DFT results

When TlGa3O6 in Pna21 is calculated with r²SCAN+rVV10, the bulk elastic modulus is 158 GPa.
We ran r²SCAN+rVV10 on cubic OsSi(100) covered by cubic Si(111), lattice match 2 and found that its separation work is 3.33 J/m^2, its closest atomic contact across the interface is 2.35 Å and its dipole potential step across the interface is -0.117 eV.
When R-3m RbLuSe2(10-11) on P63mc ZnO(10-10) is calculated with r²SCAN+rVV10, the separation work is 0.602 J/m^2, the closest atomic contact across the interface is 2.24 Å and the dipole potential step across the interface is -1.55 eV.
We ran HSE06 with r²SCAN's spin-orbit shift on PdSe2 on PtTe2 and found that its computed bandgap of PtTe2 is 0.646 eV and its computed bandgap of PdSe2 is 2.25 eV.
When P63/mmc MoSe2(0001) on I41/a BaWO4(001) is calculated with r²SCAN+rVV10 with HSE06 band edges, the valence-band offset (MoSe2 minus BaWO4) is 2.68 eV and the conduction-band offset (MoSe2 minus BaWO4) is -2.14 eV.
When Fm-3m BaF2(110) on R-3m AgScO2(01-12) is calculated with r²SCAN+rVV10 with HSE06 band edges, the valence-band offset (BaF2 minus AgScO2) is -4.13 eV and the conduction-band offset (BaF2 minus AgScO2) is 1.19 eV.
We ran r²SCAN+rVV10 with HSE06 band edges on a cubic LiI(111)/rhombohedral InGaZnO4(11-20) junction and found that its valence-band offset (LiI minus InGaZnO4) is 0.619 eV and its conduction-band offset (LiI minus InGaZnO4) is 2.60 eV.
When Pnma MoO3(100) on P42/mnm TiO2(110) is calculated with r²SCAN+rVV10 with HSE06 band edges, the valence-band offset (MoO3 minus TiO2) is -1.45 eV and the conduction-band offset (MoO3 minus TiO2) is -1.62 eV.
We ran r²SCAN on tetragonal CaCu2O4 in I4_1/a and found that its D_calc is 5.02 g/cm^3 and its cohesive energy is 4.51 eV/atom.
We ran r²SCAN+rVV10 on SiC(110) [F-43m] covered by hexagonal Ti(10-10) and found that its closest atomic contact across the interface is 2.13 Å and its dipole potential step across the interface is -0.983 eV.
We ran LDA on orthorhombic HoCoNi2B2 in Cmmm and found that its bulk elastic modulus is 234 GPa.
When triclinic HfZrO4(001) [baddeleyite (001)] covered by tetragonal Nb3Si(100) is calculated with r²SCAN+rVV10 (remark: this method failed a lab check: work of separation), the separation work is 2.55 J/m^2.